Simulation summary

According to r²SCAN+rVV10//rev-vdW-DF2, Mo(NH2)(CO)* → Mo(CO)* + NH2* on the Mo/N-terminated β-Mo2N(001) surface (remark: the same calculation in rev-vdW-DF2 missed its lab check) has an activation energy from the adsorbed reactant of 1.13 eV.
At the rev-vdW-DF2 level, *SiI3 → *SiI2 + *I over Cu(111) (remark: this method missed its lab check; the path may rise further; only an estimate, as no saddle converged; further bonds break past the saddle) shows an activation energy from the adsorbed reactant of 0.00 eV.